Q: What does DFT-r2SCAN give for a Ga atom (with a share of the trapped electrons; neighbours O at 1.85, 1.87 and 1.92 Å; nearest metal In at 2.67 Å; 1.46 Å from the defect) at an O vacancy holding one H (charge -1; as H on metal; the missing O was bonded to 1 In, 1 Ga and 1 Zn; nearest metals Ga at 1.5 Å, In at 1.8 Å, Zn at 2.3 Å, In at 3.4 Å and Ga at 3.6 Å) in amorphous In-Ga-Zn-O (In:Ga:Zn = 1:4:1) (remark: such values missed their lab check; a learned potential made the glass; metals trap two of the electrons, and in HSE06 such forms are almost never as stable as charge +1)?
A: The C_Q (e²qQ/h) of ⁷¹Ga is 13.2 MHz and the electric field gradient asymmetry parameter is 0.43.

Q: What does DFT-r2SCAN give for a Ga atom (bonded to 4 O at 1.80 to 1.94 Å) in amorphous In-Ga-Zn-O (In:Ga:Zn = 1:3:6) (defect-free, quenched sample 6) (remark: such values missed their lab check; a learned potential made the glass; the sign means little, as η is near 1)?
A: The C_Q (e²qQ/h) of ⁷¹Ga is 24.4 MHz and the electric field gradient asymmetry parameter is 0.95.

Q: What does HSE06 on r2SCAN geometries give for a Ga atom (bonded to 4 O; 3.09 Å from the defect) at interstitial H (charge +1; as a hydroxyl; nearest metals Ga at 2.3 Å, Zn at 2.5 Å, Zn at 2.5 Å, Ga at 2.9 Å and Ga at 3.1 Å) in amorphous Ga-Zn oxide (Ga:Zn = 2:1) (remark: such values missed their lab check; a learned potential made the glass)?
A: The C_Q (e²qQ/h) of ⁷¹Ga is 19.4 MHz.

Task: estimate the HSE06 on r2SCAN geometries result for a Ga atom (bonded to 4 O; 3.82 Å from the defect) at an O vacancy (charge +2; the missing O was bonded to 2 Ga and 1 Zn; nearest metals Ga at 2.0 Å, Ga at 2.1 Å, Zn at 2.5 Å, Ga at 3.6 Å and Zn at 3.7 Å) in amorphous ternary oxide containing gallium and zinc in a mole ratio of 5 to 1 (remark: such values missed their lab check; a learned potential made the glass).
Answer: C_Q (e²qQ/h) of ⁷¹Ga -29.7 MHz